Simulation summary

[DFT-r2SCAN] IrAlSi in Aea2, temperature: 300, carriers: holes, doping: 19: AMSET hole mobility along the second-best axis at room temperature = 1405 cm2/V·s, fraction of hole scattering due to polar phonons in the pure crystal at room temperature = 98 %, hole POP scattering rate at room temperature (undoped crystal) = 8.1 per ps, hole drift mobility μ computed using AMSET at a carrier density of 10¹⁹ cm⁻³ and 300 K = 899 cm2/V·s, p-type conductivity at p = 10¹⁹ cm⁻³ and 300 K (AMSET) = 1440 S/cm, peak thermoelectric power factor (PF) for holes along the most favorable axis calculated with AMSET at room temperature = 11.5 μW/(cm K²)